Calculated properties

r2SCAN+rVV10 run on (101)-oriented α-cristobalite SiO2 capped with 4.9 Cl atoms per nm² of surface, reaction Cl* + aniline → NHPh* + HCl, 1.63 nm² cell (remark: this method missed its lab check on barriers) finished: reaction barrier from the adsorbed state = 1.07 eV, transition-state level, with the zero of energy at the separated reactants = 0.66 eV
rev-vdW-DF2//r2SCAN+rVV10 run on hydrogen-passivated Si(100)-2×1 surface with one hydrogen atom on each dimer atom, etch step (*Si)2(*SiH)Si(CH3) + H2O(g) → (*Si)2Si(CH3)(OH) + *SiH2 (H2O breaking the Si-Si dimer bond), 1.18 nm² cell (remark: r2SCAN+rVV10 missed its lab check on barriers) finished: activation energy Ea with respect to the adsorbed reactant state = 1.46 eV, transition-state energy minus the sum of the isolated reactant energies = 1.28 eV, reverse barrier height = 1.88 eV, overall energy barrier (largest rise from any state to a later one) = 1.46 eV